Simulation summary

compound, symmetry, system, method, remark, result
TiNbGe2, Cmmm, -, GGA-PBEsol, -, cell parameter a 3.607 Å; lattice parameter b 4.680 Å; lattice parameter c 7.592 Å; density ρ 7.413 g/cc; average distance from each atom to its closest neighbor 2.600 Å; shortest nearest-neighbor distance 2.581 Å
ordered Sn0.125Ge0.75Si0.125, P3m1, "neutral tin-site vacancy, 32-atom supercell, referenced to the pure elements", GGA-PBEsol, doubtful, defect formation energy 1.70 eV